compound; space group; system; method; result
NaBaIrH₆; #216; n-type carriers; HSE06 with spin–orbit coupling; "Seebeck coefficient at 300 K and a carrier concentration of 1e+18 cm⁻³ -539 uV/K; Seebeck coefficient at 300 K and a carrier concentration of 1e+19 cm⁻³ -342 uV/K; Seebeck coefficient at 300 K and a carrier concentration of 1e+20 cm⁻³ -159 uV/K; Seebeck coefficient at 300 K and a carrier concentration of 1e+21 cm⁻³ -43 uV/K"
Li₈Bi₂PdO₁₀; #12; -; r2SCAN; specific heat at constant volume at 298 K 0.556 J g⁻¹ K⁻¹
NaTiF₄; #60; -; r2SCAN+U; "rms vibrational amplitude of F in the a direction at 298 K 0.131 Å; rms displacement u_rms of F along [010] at T = 298 K 0.123 Å; rms thermal displacement of F atoms parallel to c at 298 K 0.119 Å"
ZrPO₄; #8; -; r2SCAN; "max. phonon frequency 1214 1/cm; zone-center wavenumber ν_LO of the highest longitudinal mode 1214 1/cm; average phonon wavenumber 455 1/cm; Debye temperature Θ_D based on the mean phonon frequency ⟨ω⟩ 874 K; max. phononic bandgap width 60 1/cm; energy of zero-point lattice vibrations 84.7 meV atom⁻¹"